Simulation summary

Within DFT-r2SCAN, SrRhPdGa₂ in P4/nmm is found to have a per-atom electron population of the occupied Ga(4p) states of 2.2 and a barycentre of the filled part of the Ga 4p band referenced to the Fermi energy of -2.84 eV.
Within DFT-HSE06, AgCuIrO₄ in Imma is found to have a calculated direct gap E_g^dir of 0.45 eV.
Within r²SCAN with spin–orbit coupling, carbon tetrachloride-III is found to have a spin splitting ΔE_VB of 0.00 meV, a spin-splitting parameter α of the valence band of 0.00 eV Å, a magnitude of the conduction-band spin splitting of 0.00 meV and a spin-splitting coefficient α_CB of 0.00 eV Å.
Within DFT-r2SCAN, ScZr₂Ga₆ in P6/mmm is found to have a C_abs/V of a small sphere in water (400–700 nm) of 12 μm²/μm³ and a C_abs/V of a small sphere in water (700–1350 nm) of 4.7 μm²/μm³.
Within DFT-r2SCAN, TaRhIr2 in P4/mmm is found to have a calculated E_g of 0.00 eV.
Within DFT-r2SCAN, YAu2Ga4 in Pnma is found to have an orbital-resolved DOS at E_F for Y 4d (eV⁻¹ per Y atom) of 0.44, an orbital-resolved DOS at E_F for Au 5d (eV⁻¹ per Au atom) of 0.067, an orbital-resolved DOS at E_F for Ga 4s (eV⁻¹ per Ga atom) of 0.065 and an orbital-resolved DOS at E_F for Ga 4p (eV⁻¹ per Ga atom) of 0.19.
Within r²SCAN+rVV10, Fr₄PuO₅ in I4 is found to have a m*_h,∥c of 35 m_0.
AgAlCr₄Te₈ in F4̄3m was studied in r²SCAN+rVV10, where its density of states effective mass for electrons equals 0.091 m_0, its CB effective density of states at 300 K equals 6.9e+17 per cm³, its energy offset of the next same-spin conduction band equals 1.04 eV, its energy separation to the opposite-spin conduction band minimum equals 0.21 eV, its m_h equals 0.81 m_0 and its m_dh* equals 1.8 m_0.